compound; space group; functional; result
La3Cu4Ga4; Immm; r2SCAN; "La 5d projected DOS at the Fermi level (states/eV per La atom) 1.22; La 4f projected DOS at the Fermi level (states/eV per La atom) 0.10; Cu 3d projected DOS at the Fermi level (states/eV per Cu atom) 0.16; Ga 4s projected DOS at the Fermi level (states/eV per Ga atom) 0.024; Ga 4p projected DOS at the Fermi level (states/eV per Ga atom) 0.84"
SrFeRuAs2; I-4m2; r2SCAN; "Sr 4d projected DOS at the Fermi level (states/eV per Sr atom) 0.081; Fe 3d projected DOS at the Fermi level (states/eV per Fe atom) 0.26; Ru 4d projected DOS at the Fermi level (states/eV per Ru atom) 0.41; As 4s projected DOS at the Fermi level (states/eV per As atom) 0.010; As 4p projected DOS at the Fermi level (states/eV per As atom) 0.089"
Ca3La3Sn4; Amm2; r2SCAN; "Ca 3d projected DOS at the Fermi level (states/eV per Ca atom) 0.23; La 5d projected DOS at the Fermi level (states/eV per La atom) 0.62; La 4f projected DOS at the Fermi level (states/eV per La atom) 0.043; Sn 5s projected DOS at the Fermi level (states/eV per Sn atom) 0.005; Sn 5p projected DOS at the Fermi level (states/eV per Sn atom) 0.12"
Ni14CuGe; Amm2; r2SCAN; "Ni 3d projected DOS at the Fermi level (states/eV per Ni atom) 1.09; Cu 3d projected DOS at the Fermi level (states/eV per Cu atom) 0.17; Ge 4s projected DOS at the Fermi level (states/eV per Ge atom) 0.066; Ge 4p projected DOS at the Fermi level (states/eV per Ge atom) 0.22"
NdFe4P12; Im-3; r2SCAN; "Nd 5d projected DOS at the Fermi level (states/eV per Nd atom) 0.063; Fe 3d projected DOS at the Fermi level (states/eV per Fe atom) 0.72; P 3p projected DOS at the Fermi level (states/eV per P atom) 0.24"
SrSbAs; Pm; r²SCAN+rVV10; "Sr 4d projected DOS at the Fermi level (states/eV per Sr atom) 0.006; Sb 5s projected DOS at the Fermi level (states/eV per Sb atom) 0.002; Sb 5p projected DOS at the Fermi level (states/eV per Sb atom) 0.015; As 4s projected DOS at the Fermi level (states/eV per As atom) 0.002; As 4p projected DOS at the Fermi level (states/eV per As atom) 0.015"
Ti3BBi; P63/mmc; r2SCAN; "Ti 3d projected DOS at the Fermi level (states/eV per Ti atom) 0.56; B 2p projected DOS at the Fermi level (states/eV per B atom) 0.064; Bi 6s projected DOS at the Fermi level (states/eV per Bi atom) 0.009; Bi 6p projected DOS at the Fermi level (states/eV per Bi atom) 0.060"
Ba2Zn3Ga4Al; P-4m2; r2SCAN; "Ba 5d projected DOS at the Fermi level (states/eV per Ba atom) 0.44; Zn 3d projected DOS at the Fermi level (states/eV per Zn atom) 0.013; Ga 4s projected DOS at the Fermi level (states/eV per Ga atom) 0.033; Ga 4p projected DOS at the Fermi level (states/eV per Ga atom) 0.44; Al 3p projected DOS at the Fermi level (states/eV per Al atom) 0.17"
La2NiPd3Sb4; P-4m2; r2SCAN; "La 5d projected DOS at the Fermi level (states/eV per La atom) 0.47; La 4f projected DOS at the Fermi level (states/eV per La atom) 0.094; Ni 3d projected DOS at the Fermi level (states/eV per Ni atom) 0.65; Pd 4d projected DOS at the Fermi level (states/eV per Pd atom) 0.21; Sb 5s projected DOS at the Fermi level (states/eV per Sb atom) 0.029; Sb 5p projected DOS at the Fermi level (states/eV per Sb atom) 0.30"
CaLaIrGe2; C2/m; r2SCAN; "Ca 3d projected DOS at the Fermi level (states/eV per Ca atom) 0.23; La 5d projected DOS at the Fermi level (states/eV per La atom) 0.51; La 4f projected DOS at the Fermi level (states/eV per La atom) 0.084; Ir 5d projected DOS at the Fermi level (states/eV per Ir atom) 0.57; Ge 4s projected DOS at the Fermi level (states/eV per Ge atom) 0.023; Ge 4p projected DOS at the Fermi level (states/eV per Ge atom) 0.47"
Sc4NiIrCu2; R-3m; r2SCAN; "Sc 3d projected DOS at the Fermi level (states/eV per Sc atom) 0.57; Ni 3d projected DOS at the Fermi level (states/eV per Ni atom) 0.45; Ir 5d projected DOS at the Fermi level (states/eV per Ir atom) 0.18; Cu 3d projected DOS at the Fermi level (states/eV per Cu atom) 0.11"
Ti8Ga4C3N; P-3m1; r2SCAN; "Ti 3d projected DOS at the Fermi level (states/eV per Ti atom) 0.60; Ga 4s projected DOS at the Fermi level (states/eV per Ga atom) 0.020; Ga 4p projected DOS at the Fermi level (states/eV per Ga atom) 0.12; C 2p projected DOS at the Fermi level (states/eV per C atom) 0.023; N 2p projected DOS at the Fermi level (states/eV per N atom) 0.016"